Simulation summary

r2SCAN+rVV10 run on Si(100)(2×1)-H, one H atop each dimer atom, etch step I(g) → I (on its neighbour Si), with the surface's Si-Si (the named bond) parted, and Si-H formed (the first reaction of I• near the Si-Si dimer bond of (*Si)2(*SiH)SiI), A = 1.18 nm² per surface cell (remark: the etchant has already bound at the start; the saddle may be that of another motion) finished: zero-point correction to the activation barrier (from the start of the path) = -0.01 eV
r²SCAN run on amorphous 1:4:1 indium-gallium-zinc oxide, O atom (neighbours Ga at 1.82 Å (which has 4 O), Ga at 1.90 Å (5 O), Ga at 1.96 Å (5 O); 2.24 Å from the defect) at an O vacancy holding one H (charge +1; as H on metal; the missing O was bonded to 1 In and 3 Ga; nearest metals Ga at 1.9 Å, Ga at 2.1 Å, Ga at 2.5 Å, In at 2.5 Å and Ga at 3.2 Å) (remark: such values missed their lab check; a learned potential made the glass) finished: quadrupole coupling C_Q of ¹⁷O = 4.64 MHz, field-gradient asymmetry η = 0.51
PBEsol run on amorphous SiO2 with 4.1 OH/nm², band of the Si-O stretch of O bonded to Hf and Si (mixed with the Si-O stretch of OH bonded to Si; the lower in wavenumber of 2 such; one mode per cell) at the reacting site before the step (O)2Hf(NEtMe)2* + H2O → (O)2Hf(NEtMe)(OH)* + HNEtMe (earlier: Hf(NEtMe)4 binds at O-H and loses NEtMe as HNEtMe, then the grafted group loses NEtMe as HNEtMe to another O-H), A_cell = 1.5 nm² (remark: one small patch, and a learned potential made the glass) finished: mean length of the stretching bonds = 1.609 Å
harmonic transition-state theory on r2SCAN+rVV10//rev-vdW-DF2 run on surface reaction CCHCHCHCC_ads → CCCHCHCC_ads + H_ads on single-crystal Ir(100) (remark: the same calculation in rev-vdW-DF2 missed its lab check on barriers) finished: log10 of the forward rate constant in s⁻¹ (200 °C) = 9.7, log10 of the forward rate constant in s⁻¹ (300 °C) = 10.3, log10 of the forward rate constant in s⁻¹ (400 °C) = 10.7, log10 of the backward rate constant in s⁻¹ (300 °C, per site at unit coverages) = 5.0
r²SCAN run on 4H-SiC (P63mc) with S on 1.56% of the Si sites (7.6×10²⁰ cm⁻³), periodic array of neutral dopants, site beside 4 C (hexagonal), at the undoped r2SCAN lattice, site symmetry m, no spin-orbit coupling (remark: not checked against measurements; another form is close in energy, and other methods may prefer it; other states lie between the host-like edges) finished: calculated change in the band gap on doping (between the host-like band edges) = -0.030 eV
r2SCAN+rVV10 run on bare Pd(111), surface Pd atom (bonded to 9 Pd, and to O of the adsorbate; level with the adsorbate-free surface's top heavy atom) beside intact adsorbed acetylacetone (enol), coverage 0.95 per nm² finished: shortest bond length Pd-Pd = 2.71 Å, longest bond length Pd-Pd = 2.85 Å, bond length Pd-O (to the adsorbate) = 2.16 Å
r²SCAN run on amorphous InGaZnO4, O atom (neighbours Ga at 1.79 Å (which has 3 O), Zn at 1.93 Å (4 O), Zn at 2.08 Å (3 O); 2.2 Å from the defect) at an O vacancy holding one H (charge 0; as H on metal; the missing O was bonded to 2 Ga and 2 Zn; nearest metals Zn at 1.7 Å, Zn at 2.0 Å, Ga at 2.2 Å, Ga at 2.4 Å and Zn at 3.4 Å) (remark: a learned potential made the glass; this form is never the stable one in HSE06) finished: net s spin on the atom (in its PAW sphere) = 0.004 electrons, net p spin on the atom (in its PAW sphere) = 0.078 electrons
r²SCAN run on cubic InAl3As4 (space group P-43m), Pt_In defect, atomically ordered alloy finished: Bader charge of the Pt atom (defect charge +2) = -0.28 e, Bader charge of the Pt atom (defect charge -2) = -0.46 e, Bader charge of the Pt atom (defect charge -3) = -0.93 e
G0W0@ωB97X-D3(BJ)//ωB97X-D3(BJ) run on gaseous Mg(CF3)Cl, name: chloro(trifluoromethyl)magnesium (remark: not checked against measurements) finished: binding energy of occupied level 2 (counted from the highest, with levels of like energy grouped) = 12.0 eV, binding energy of occupied level 3 (counted from the highest, with levels of like energy grouped) = 13.2 eV, binding energy of occupied level 4 (counted from the highest, with levels of like energy grouped) = 14.7 eV, binding energy of occupied level 5 (counted from the highest, with levels of like energy grouped) = 15.3 eV, binding energy of occupied level 6 (counted from the highest, with levels of like energy grouped) = 16.3 eV, binding energy of occupied level 7 (counted from the highest, with levels of like energy grouped) = 18.6 eV
PBEsol on r2SCAN geometries run on Hf at an Ti site in a-Ti42Si8N50, site average (remark: not checked against measurements; a learned potential made the glass; sites were chosen for an easy hop of the host's atom) finished: binding energy to a neighbouring Ti vacancy (positive if they attract) = 0.03 eV, barrier to hop into a neighbouring Ti vacancy = 0.91 eV, activation energy of the vacancy hop relative to Ti's own (barrier difference less binding) = -0.33 eV
r2SCAN-D4/SMD//B3LYP-D4 run on cleavage of the Zn–Se bond by HBr in water for the Zn(OH)(H2O)2-SeH cluster model of ZnSe, reactants plus 3 explicit H2O, preformed etchant complex conc. 1 M, incoming group attaches to the metal first (remark: this method missed its lab check; includes the metal's uptake of water; the metal may hold too few waters) finished: Gibbs energy of the reactant complex relative to the separated reactants (25 °C) = -56.0 kJ/mol, Gibbs energy of the first transition state relative to the separated reactants (Zn-Br forms, 25 °C) = -43.1 kJ/mol, Gibbs energy of the intermediate relative to the separated reactants (with the bond whole and a new group other than water on the metal, 25 °C) = -74.3 kJ/mol, Gibbs energy of the second transition state relative to the separated reactants (Zn-Se breaks, 25 °C) = -21.3 kJ/mol, Gibbs energy of the product complex relative to the separated reactants (25 °C) = -31.8 kJ/mol
r²SCAN run on cubic strontium titanium trioxide (space group Pm-3m), Pd_i defect finished: distance from the Pd atom to its nearest neighbour, O (charge +1) = 2.13 Å, distance from the Pd atom to its nearest neighbour, O (charge 0) = 2.05 Å
r2SCAN-D4/SMD//B3LYP-D4 run on wet-etch step in which HF in water breaks the Si-C bond of the SiC or SiCO model cluster SiF3-CH2CH2SiH3, microsolvated by 3 extra waters, 1 mol/L etchant, associative route (remark: this method missed its lab check; the change with temperature is unreliable) finished: log10 of the Eyring rate per bond in s⁻¹ (80 °C, 1 mol/L of etchant) = -6.2
rev-vdW-DF2 run on Cu_Ti in Ti5Si3(0001) (Si/Ti-terminated, site depth 1.1 Å) finished: height of Cu above the clean surface's top atoms = -1.06 Å, displacement of Cu from the lattice site = 0.07 Å, distance from Cu to the nearest Si = 2.47 Å, distance from Cu to the nearest Ti = 2.74 Å, Bader charge of Cu = -0.20 e, largest displacement of a host atom = 0.10 Å
r²SCAN run on tetragonal Nb4N3 (space group I4/mmm), Ni_Nb defect, lowest-energy inequivalent site, rich limits bounded by the elemental phases or spontaneous vacancy formation, competing compounds not considered (remark: not checked against measurements) finished: solution energy (Nb-rich, Ni from bulk Ni) = 2.26 eV, solution energy (N-rich, Ni from bulk Ni) = 0.63 eV
RPBE//rev-vdW-DF2 run on Rh(CH2CHCH2)* on Rh(100) (remark: the same calculation in rev-vdW-DF2 missed its lab check) finished: formation energy (against Rh(s), CH4(g) and H2(g)) = 3.48 eV
r2SCAN+rVV10 on r2SCAN geometries run on SrO (space group Fm-3m), cleavage on the (100) plane, cut between atomic planes 2.58 Å apart, with Sr and O outermost on both sides (remark: not checked against measurements) finished: relaxed work of separation (both faces together, in the 1×1 cell) = 1.501 J/m², rigid work of separation (both faces together, unrelaxed) = 1.558 J/m², peak traction (in rigid separation, estimated at r2SCAN's peak opening) = 10.4 GPa
ωB97X-D3(BJ) run on exit-channel complex of the gas-phase AlH(CH3)2 + BBr3 → AlH(CH3)Br + BBr2CH3 ligand exchange, spin singlet finished: B-C distance (bond that the reaction forms) = 1.57 Å, B-C Mayer bond order (bond that the reaction forms) = 1.29
r²SCAN run on cubic OsAl (space group Pm-3m), Ni_Al defect, rich limits from the elemental reference phases or the onset of spontaneous vacancy formation, neglecting secondary compound phases (remark: not checked against measurements) finished: solution energy (Os-rich, Ni from bulk Ni) = 0.63 eV, solution energy (Al-rich, Ni from bulk Ni) = 1.52 eV
r²SCAN run on zinc-blende GaP (space group F-43m), P on Ga's site, net spin 0 μB at charge +2 and 1 μB at charge +1 (remark: such barriers missed their lab check, and real ones can be far lower) finished: classical capture barrier from the configuration-coordinate curves (hole capture at charge +1) = 0.06 eV, Marcus capture barrier (hole capture at charge +1) = 0.12 eV
r2SCAN on HSE06 geometries run on 4H-SiC (space group P63mc), Pt on Si's site, 4H polytype, charge -2, spin 1, on the hexagonal site of Si, about C3v symmetry (remark: the ground state is unsure) finished: net spin on all the C atoms = 1.00 electrons, net spin on all the Pt atoms = 0.72 electrons, net spin on all the Si atoms = 0.28 electrons
a mean-field microkinetic model on RPBE//rev-vdW-DF2 (worse than guessing on published processes) run on three-step thermal ALD of ZrAl3 (ZrI4 pulse, then Al(CH3)2Cl pulse, then H2 pulse) on Al-terminated D023-ZrAl3(110), doses: 10 Pa for 2 s then 100 Pa for 10 s then 100 Pa for 10 s, with 5 s purges (remark: this model missed its lab check; saturation is unsure, as dense layers rebuild the surface; the cycles deposit an excess of the co-reactant's metal, with solid C favoured; the co-reactant alone keeps depositing its own metal) finished: net Al growth per cycle (400 °C) = 130 atoms/nm², net Zr growth per cycle (400 °C) = 0.00 atoms/nm²
PBEsol run on hydroxylated monoclinic HfO2(-111), with 2.3 terminal OH and 2.3 bridging OH per nm², band of the Hf-N stretch of NH bonded to C and Hf (mixed with the skeletal bend at C bonded to two C and N; skeletal bend at Hf bonded to N and six O; the lower in wavenumber of 2 such; one mode per cell) at the reacting site after the step OH* + aniline → NHPh* + H2O, 1.3 nm² cell (remark: the product may have lower forms) finished: mean length of the stretching bonds = 2.133 Å
PBEsol run on clean Mo(110), band of the antisymmetric C-H stretch of CH3 bonded to Mo and Si (2 modes per cell) at the reacting site before the step F* + SiMe3* → SiMe3F (earlier: SiMe3F dissociates at its bond to F), A_cell = 1.1 nm² finished: mean length of the stretching bonds = 1.103 Å
r2SCAN ΔSCF run on amorphous 2:1:3 indium-gallium-zinc oxide, hydroxyl's O at interstitial H (charge -1; with two electrons trapped on metals) (remark: a learned potential made the glass; without the cell's charged background, about 0.2 eV higher per unit of positive charge; most sites may ionize in a larger cell; some sites aren't minima in HSE06; most sites include a lasting rearrangement of the glass; most sites are probably less stable than at charge +1) finished: core-level O 1s binding-energy shift (relative to its element's mean in the defect-free film, mean over 29 sites) = 0.95 eV, core-level O 1s binding-energy shift (relative to its element's mean in the defect-free film, lowest of 29 sites) = -0.05 eV, core-level O 1s binding-energy shift (relative to its element's mean in the defect-free film, highest of 29 sites) = 1.91 eV, core-level O 1s binding-energy shift (relative to its element's mean in the defect-free film, mean over the 5 sites where it's bonded to 2 In and 1 Zn) = 0.84 eV, core-level O 1s binding-energy shift (relative to its element's mean in the defect-free film, mean over the 6 sites where it's bonded to 1 In and 2 Zn) = 1.20 eV, core-level O 1s binding-energy shift (relative to its element's mean in the defect-free film, mean over the 4 sites where it's bonded to 3 Zn) = 0.90 eV
PBEsol (partly with r2SCAN force constants) + T-matrix and Boltzmann transport run on bixbyite diindium trioxide, Be_In defect, In site with C2 symmetry, +3 charge state, Be off-center, free-carrier scattering neglected, defect concentration 1×10²⁰ cm⁻³ (remark: the same calculation in r2SCAN missed its lab check on dopants that give free carriers; the defect's scattering is probably a little low) finished: mean phonon-defect scattering rate (0.5 THz) = 0.17 ns⁻¹, mean phonon-defect scattering rate (1 THz) = 2.7 ns⁻¹, mean phonon-defect scattering rate (1.5 THz) = 13 ns⁻¹, mean phonon-defect scattering rate (2 THz) = 57 ns⁻¹, mean phonon-defect scattering rate (3 THz) = 130 ns⁻¹, mean phonon-defect scattering rate (4 THz) = 130 ns⁻¹
rev-vdW-DF2 run on transition state for inward diffusion of S at RhAl(110) with mixed Al/Rh termination, S coverage 1.3 nm⁻², path between the lowest-energy surface site and the lowest-energy site at 2.15–4.3 Å depth (remark: the saddle leads to a state with a displaced host atom) finished: vibrational frequency of S in the fixed host (lower of two modes across the path) = 294 cm⁻¹, vibrational frequency of S in the fixed host (higher of two modes across the path) = 406 cm⁻¹
HSE06 run on monoclinic BiSbTe3 (space group P2/m), Ta_i defect, atomically ordered alloy (remark: this charge state isn't settled) finished: distance from the Ta atom to its nearest neighbour, Te (charge +5) = 2.63 Å, distance from the Ta atom to its nearest neighbour, Te (charge +3) = 2.73 Å, distance from the Ta atom to its nearest neighbour, Te (charge +2) = 2.79 Å, distance from the Ta atom to its nearest neighbour, Sb (charge +1) = 2.76 Å, distance from the Ta atom to its nearest neighbour, Te (charge -1) = 2.50 Å
r²SCAN run on 2H-tungsten(IV) selenide, Re_W–H_i complex, 2H polytype, at the measured lattice, charge +1, C2v symmetry, local vibrational mode: the 2nd highest of 3 finished: share of the mode's kinetic energy (on the defect's H) = 0.99, angle of the motion from the c axis (for the defect's H) = 90 degrees
r2SCAN+rVV10 run on Ga2S3 (monolayer, structure type α-In2Se3), -1% biaxial, fixed-lattice uniform switching path, beginning with the fourfold metal below and sixfold above, s the path length in all atomic coordinates (remark: not checked against measurements) finished: height of the middle anion above the metals' mean at s = 1.97 Å = 0.00 Å
one-shot HSE06 on r2SCAN+rVV10 orbitals and geometries run on isolated slab with 6 metal-atom layers built from bulk antipolar Pbca HfO2 in the (001) orientation, Miller indices referred to the 10.0 × 5.2 × 5.0 Å cell, unpassivated, 1 Al_Hf + 1 H_i per 52 Å² surface cell, dopants in the outermost cation layer (remark: not checked against measurements; the k-mesh can miss a band edge) finished: ionisation energy (face near the dopants) = 6.85 eV, ionisation energy (far face) = 7.84 eV, electron affinity (face near the dopants) = 1.91 eV, electron affinity (far face) = 2.90 eV, calculated band gap (counting any surface states) = 4.94 eV
DD-RSH-CAM run on tetragonal Al2SbAs (space group P-4m2), Cr_i defect, atomically ordered alloy (remark: a lower state may be missing; spin-orbit coupling matters here, and is left out; less sure for a partly filled d or f shell; a charge may not be stable; this method missed its lab check) finished: transition level above valence band (+2/+1) = 0.25 eV, transition level below conduction band (+2/+1) = 1.17 eV